{"compound": "a-Ga-Zn-O (cation ratio Ga:Zn = 2:1)", "system": "Ga atom (bonded to 4 O at 1.80 to 1.86 Å), defect-free, quenched sample 4", "method": "LAK on r2SCAN geometries", "remark": "such values missed their lab check; a learned potential made the glass", "quadrupole coupling C_Q of ⁷¹Ga [MHz]": -18.0}
{"compound": "amorphous-phase Ga2O3", "system": "Ga atom (bonded to 5 O; 3.25 Å from the defect) at an O vacancy (charge 0; the missing O was bonded to 3 Ga; nearest metals Ga at 1.7 Å, Ga at 1.7 Å, Ga at 2.1 Å, Ga at 3.1 Å and Ga at 3.2 Å)", "method": "r²SCAN", "remark": "such values missed their lab check; a learned potential made the glass", "quadrupole coupling C_Q of ⁷¹Ga [MHz]": 18.0, "field-gradient asymmetry η": 0.03}
{"compound": "amorphous In-Ga oxide (In:Ga = 1:5)", "system": "Ga atom (bonded to 4 O; 2.90 Å from the defect) at an O vacancy holding two H (charge 0; as two H on metals; the missing O was bonded to 1 In and 2 Ga; nearest metals Ga at 1.6 Å, Ga at 2.1 Å, In at 2.4 Å, Ga at 3.2 Å and Ga at 3.6 Å)", "method": "LAK on r2SCAN geometries", "remark": "such values missed their lab check; a learned potential made the glass", "quadrupole coupling C_Q of ⁷¹Ga [MHz]": 22.9}
{"compound": "amorphous Ga-Zn oxide (Ga:Zn = 1:1)", "system": "Ga atom (bonded to 4 O; 2.16 Å from the defect) at an O vacancy (charge +2; the missing O was bonded to 2 Ga and 1 Zn; nearest metals Zn at 1.6 Å, Ga at 2.2 Å, Ga at 2.6 Å, Zn at 3.2 Å and Ga at 3.3 Å)", "method": "r²SCAN", "remark": "such values missed their lab check; a learned potential made the glass; includes a lasting rearrangement of the glass", "quadrupole coupling C_Q of ⁷¹Ga [MHz]": 21.0, "field-gradient asymmetry η": 0.35}
{"compound": "a-In-Ga-O (cation ratio In:Ga = 1:2)", "system": "Ga atom (neighbours O at 1.85, 1.89 and 1.94 Å; H at 1.56 Å; nearest metal In at 3.02 Å; 1.56 Å from the defect) at an O vacancy holding one H (charge +1; as H on metal; the missing O was bonded to 3 Ga; nearest metals Ga at 1.6 Å, Ga at 2.8 Å, Ga at 2.9 Å, In at 3.1 Å and Ga at 3.5 Å)", "method": "LAK on r2SCAN geometries", "remark": "such values missed their lab check; a learned potential made the glass", "quadrupole coupling C_Q of ⁷¹Ga [MHz]": 29.9, "field-gradient asymmetry η": 0.73}
{"compound": "amorphous In-Ga-Zn oxide (In:Ga:Zn = 1:4:1)", "system": "Ga atom (bonded to 5 O; 2.83 Å from the defect) at interstitial H (charge +1; as a hydroxyl; nearest metals Zn at 2.5 Å, Ga at 2.6 Å, In at 2.6 Å, Ga at 2.8 Å and Ga at 2.8 Å)", "method": "LAK on r2SCAN geometries", "remark": "such values missed their lab check; a learned potential made the glass; includes a lasting rearrangement of the glass", "quadrupole coupling C_Q of ⁷¹Ga [MHz]": -17.2}
{"compound": "a-InGaZnO (In:Ga:Zn = 3:2:1)", "system": "Ga atom (neighbours O at 1.83, 1.86 and 1.91 Å; H at 1.60 Å; nearest metal In at 2.94 Å; 1.6 Å from the defect) at an O vacancy with one H 2.0 Å away (charge -1; as H on metal; the missing O was bonded to 3 In and 1 Ga; the metals nearest to the vacant site are Ga at 1.8 Å, In at 1.8 Å, In at 2.2 Å, In at 2.4 Å and Ga at 3.8 Å)", "method": "r²SCAN", "remark": "such values missed their lab check; a learned potential made the glass; it may ionize in a larger cell; metals trap two of the electrons, and in HSE06 such forms are almost never as stable as charge +1", "quadrupole coupling C_Q of ⁷¹Ga [MHz]": -19.8, "field-gradient asymmetry η": 0.70}
{"compound": "a-Ga-Zn-O (cation ratio Ga:Zn = 5:1)", "system": "Ga atom (bonded to 4 O; to 5 O without the defect; 3.37 Å from the defect) at an O vacancy with one H 2.9 Å away (charge -1; as H on metal; the missing O was bonded to 3 Ga; the metals nearest to the vacant site are Ga at 1.6 Å, Ga at 1.6 Å, Ga at 2.1 Å, Ga at 3.4 Å and Ga at 3.4 Å)", "method": "LAK on r2SCAN geometries", "remark": "such values missed their lab check; a learned potential made the glass; metals trap two of the electrons", "quadrupole coupling C_Q of ⁷¹Ga [MHz]": 16.8}
{"compound": "a-InGaZnO (In:Ga:Zn = 1:2:1)", "system": "Ga atom (bonded to 4 O at 1.82 to 1.91 Å), defect-free, quenched sample 8", "method": "LAK on r2SCAN geometries", "remark": "such values missed their lab check; a learned potential made the glass; the sign means little, as η is near 1", "quadrupole coupling C_Q of ⁷¹Ga [MHz]": -9.9}
{"compound": "amorphous In-Ga oxide (In:Ga = 2:1)", "system": "Ga atom (bonded to 5 O; 3.34 Å from the defect) at interstitial H (charge -1; as H on metal; nearest metals In at 1.9 Å, In at 1.9 Å, Ga at 2.6 Å, In at 3.2 Å and Ga at 3.3 Å)", "method": "HSE06 on r2SCAN geometries", "remark": "such values missed their lab check; a learned potential made the glass; usually not the lowest form at this charge; includes a lasting rearrangement of the glass", "quadrupole coupling C_Q of ⁷¹Ga [MHz]": -24.4}
{"compound": "a-InGaZnO (In:Ga:Zn = 2:3:1)", "system": "Ga atom (bonded to 4 O; 2.50 Å from the defect) at interstitial H (charge -1; as a hydroxyl; nearest metals Ga at 2.5 Å, In at 2.7 Å, In at 2.8 Å, In at 3.0 Å and Ga at 3.0 Å)", "method": "r²SCAN", "remark": "such values missed their lab check; a learned potential made the glass; it may ionize in a larger cell; metals trap two of the electrons, and in HSE06 such forms are almost never as stable as charge +1", "quadrupole coupling C_Q of ⁷¹Ga [MHz]": -23.1, "field-gradient asymmetry η": 0.44}